First-principles data

## zinc-blende GeSi [F-43m, No. 216], Mg incorporated on the Si sublattice, ordered model, neutral, 2 unpaired electrons
r²SCAN results
remark: rough, as its electronic state depends on the k-points
distance from Mg to Ge (the nearest Ge): 2.50 Å
distance from Mg to Ge (the 2nd to 4th nearest Ge): 2.57 Å